Calculated properties

InGaZnO4 (amorphous, low density, 5.53 g/cm³), O atom (bonded to 2 Ga and 1 Zn; 3.09 Å from the defect) at an O vacancy holding one H (charge -1; as H on metal; the missing O was bonded to 1 In, 1 Ga and 2 Zn; nearest metals Ga at 1.9 Å, Zn at 2.0 Å, In at 2.2 Å, Zn at 2.7 Å and Ga at 3.5 Å)
functional: DFT (r2SCAN)
remark: not checked against measurements; a learned potential made the glass; it may ionize in a larger cell; metals trap two of the electrons, and in HSE06 such forms are almost never as stable as charge +1; without the cell's charged background, about 0.2 eV higher per unit of positive charge; with the core hole its sign may differ
initial-state O 1s binding-energy shift (relative to its element's mean in the defect-free film): 0.20 eV
initial-state O 1s binding-energy shift (relative to the same atom without the defect): 0.07 eV

non-crystalline In–Ga–Zn oxide with [In]:[Ga]:[Zn] = 1:3:6, O atom (bonded to 1 In and 3 Zn; 2.82 Å from the defect) at an O vacancy holding one H (charge -1; as H on metal; the missing O was bonded to 2 Ga and 1 Zn; nearest metals Ga at 1.8 Å, Zn at 2.0 Å, Ga at 2.4 Å, Zn at 2.5 Å and Zn at 3.1 Å)
functional: DFT (r2SCAN)
remark: not checked against measurements; a learned potential made the glass; it may ionize in a larger cell; metals trap two of the electrons, and in HSE06 such forms are almost never as stable as charge +1; without the cell's charged background, about 0.2 eV higher per unit of positive charge; with the core hole its sign may differ
initial-state O 1s binding-energy shift (relative to its element's mean in the defect-free film): -0.02 eV
initial-state O 1s binding-energy shift (relative to the same atom without the defect): -0.16 eV

non-crystalline In–Ga–Zn oxide with [In]:[Ga]:[Zn] = 2:1:2, O atom (bonded to 1 In and 3 Zn; 2.74 Å from the defect) at an O vacancy (charge 0; the missing O was bonded to 1 In, 1 Ga and 2 Zn; nearest metals Zn at 1.5 Å, Ga at 1.7 Å, In at 1.9 Å, Zn at 2.6 Å and Zn at 3.6 Å)
functional: DFT (r2SCAN)
remark: not checked against measurements; a learned potential made the glass; with the core hole its sign may differ
initial-state O 1s binding-energy shift (relative to its element's mean in the defect-free film): -0.08 eV
initial-state O 1s binding-energy shift (relative to the same atom without the defect): 0.03 eV

amorphous In-Ga-Zn oxide (In:Ga:Zn = 4:2:3), O atom (bonded to 1 Ga and 2 Zn; 3.97 Å from the defect) at interstitial H (charge -1; as H on metal; nearest metals Zn at 1.8 Å, In at 1.9 Å, Zn at 3.0 Å, Zn at 3.1 Å and In at 3.2 Å)
functional: DFT (r2SCAN)
remark: not checked against measurements; a learned potential made the glass; usually not the lowest form at this charge; without the cell's charged background, about 0.2 eV higher per unit of positive charge; with the core hole its sign may differ
initial-state O 1s binding-energy shift (relative to its element's mean in the defect-free film): -0.43 eV
initial-state O 1s binding-energy shift (relative to the same atom without the defect): -0.15 eV